DFT results

Compound & Space group & System & Method & Remark & Result \\
\hline
CsScCdF6 & P312 & - & DFT (r2SCAN) & doubtful & harmonic mean of the directional hole effective masses 7.000 mₑ \\
gamma-GeSe & P63mc & - & rev-vdW-DF2 & - & G_VRH 20.41 GPa; Young's modulus (Voigt–Reuss–Hill average) 50.16 GPa; elastic modulus C11 96.99 GPa; elastic modulus C12 32.05 GPa; elastic modulus C13 10.91 GPa; elastic modulus C33 29.76 GPa \\
HfS3 & P21/m & +1.5% [100] uniaxial strain & HSE06+D3 & - & me* 0.59 mₑ \\
Y3Ta2N5O2 & I4/mmm & - & hybrid DFT (HSE06) & - & computed band gap 1.26 eV \\